Computed values

When MgCp2 adsorbed on amorphous SiO2 with 4.1 OH per nm² (molecular adsorption, coverage 0.69 nm⁻²) is calculated with r2SCAN+rVV10 (remark: this method missed its lab check; partly dissociated, with a bond stretched by over 18%; one small patch, and a learned potential made the glass; the surface is metastable, as it has a lower form), the adsorbate binding energy Eb (more negative = stronger binding) is -0.91 eV.
We ran rev-vdW-DF2 on WCl₅/W(110), clean surface (molecular adsorption, coverage 0.88 nm⁻²) (remark: the same calculation in r2SCAN+rVV10 missed its lab check; at best metastable, as a reacted form is lower in r2SCAN+rVV10) and found that its adsorbate binding energy Eb (more negative = stronger binding) is -5.37 eV.
When CH₃OH on Cl-precovered Ir(111) (7.8 Cl/nm²) (in-plane cell area 1.03 nm²) is calculated with optB88-vdW//rev-vdW-DF2 (remark: the same calculation in rev-vdW-DF2 missed its lab check on clean surfaces; the layer rearranges into a higher form than its reference, and a lower one may exist; the search may have missed a lower arrangement of the layer), the adsorption energy ΔE_ads (exothermic negative) is -0.69 eV and the shift in adsorption energy vs. the clean surface (positive if weaker) is 0.03 eV.
We ran rev-vdW-DF2 on CH₄ on the Al-terminated (001) surface of θ-phase CuAl₂ (remark: this method missed its lab check) and found that its adsorption energy ΔE_ads (exothermic negative) is -0.12 eV.
We ran r2SCAN+rVV10 on Zr(NEtMe)4 adsorbed on bare Cu2O(111) (molecular adsorption, coverage 0.81 nm⁻²) (remark: not checked against measurements; the surface is metastable, as it has a lower form) and found that its adsorbate binding energy Eb (more negative = stronger binding) is -3.37 eV.
When CH2F2 adsorbed on bare α-Al2O3(0001) (coverage 0.73 per nm², intact) is calculated with HSE06-D3//r2SCAN+rVV10 (remark: not checked against measurements), the adsorbate binding energy Eb (more negative = stronger binding) is -0.87 eV.
We ran HSE06-D3//r2SCAN+rVV10 on Mo(C₆H₆)₂ on am-HfO₂ with a surface OH concentration of 6.7×10¹⁴ cm⁻² (molecular adsorption, coverage 0.84 nm⁻²) (remark: not checked against measurements; one small patch, and a learned potential made the glass) and found that its adsorbate binding energy Eb (more negative = stronger binding) is -1.37 eV.
We ran RPBE-D3//r2SCAN+rVV10 on SiMe4 adsorbed on amorphous Si3N4 with 4.3 NH2 and 4.3 NH per nm² (molecular adsorption, coverage 0.86 nm⁻²) (remark: not checked against measurements; one small patch, and a learned potential made the glass; the surface is metastable, as it has a lower form) and found that its adsorbate binding energy Eb (more negative = stronger binding) is -0.50 eV.
We ran r2SCAN+rVV10 on SiCl₄/Co(0001), clean surface (molecular adsorption, coverage 1.19 nm⁻²) (remark: this method missed its lab check; at best metastable, as a reacted form is lower in r2SCAN+rVV10) and found that its adsorbate binding energy Eb (more negative = stronger binding) is -0.54 eV.
We ran rev-vdW-DF2 on CH₂CCHCCH(ads) on Mo(321) (remark: this method missed its lab check) and found that its adsorption energy ΔE_ads (exothermic negative) is -5.95 eV and its ΔEf [CH₄(g)/H₂(g) reference] is 3.41 eV.
We ran r2SCAN+rVV10//rev-vdW-DF2 on H2O adsorbed on Al-terminated RuAl(100) (remark: the same calculation in rev-vdW-DF2 missed its lab check) and found that its adsorption energy ΔE_ads (exothermic negative) is -0.69 eV.
When GaEt3 adsorbed on bare wurtzite ZnO(10-10) (molecular adsorption, coverage 0.75 nm⁻²) is calculated with RPBE-D3//r2SCAN+rVV10 (remark: not checked against measurements), the adsorbate binding energy Eb (more negative = stronger binding) is -1.99 eV.